- amorphous HfO2 with 6.7 OH per nm², reaction O-[C5H10F3Si]* + Hf(NMe2)4 → O-Hf(NMe2)3* + [C5H10F3Si]NMe2 (Hf(NMe2)4 = tetrakis(dimethylamido)hafnium) at a full inhibitor layer of (dimethylamino)dimethyl(3,3,3-trifluoropropyl)silane (bound by SiMe2(C2H4CF3)(NMe2) + H* → SiC5H10F3* + C2H7N; 1.7 per nm²), 1.19 nm² cell, gas at 10 Pa: transition-state theory on rev-vdW-DF2//r2SCAN+rVV10 (remark: not checked against measurements; an unconfirmed saddle; one patch of a glass that a learned potential made; other bonds change too; with estimated vibrations) base-10 logarithm of the unimolecular rate constant from the adsorbed state in s⁻¹ at 250 °C -6.0